Calculated properties

DFT-r2SCAN predicts that Zr3Al3C5 (P63/mmc) has a polarization contrast in reflectance at 555 nm of 12 points.
DFT-PBEsol gives tetragonal Pr2SbO2 (I4/mmm) (wavelength: 555, thickness: 200) a polarization contrast in reflectance at 555 nm of 20 points.
r2SCAN+rVV10 gives rock-salt mercury(II) telluride (Fm-3m) a polarization contrast in reflectance at 555 nm of 0 points.
DFT-PBEsol gives monoclinic Sr5Hg2 (C2/c) (wavelength: 555, thickness: 200) a polarization contrast in reflectance at 555 nm of 5 points.
DFT-r2SCAN gives cubic CuZr4S8 (F-43m) a polarization contrast in reflectance at 555 nm of 0 points.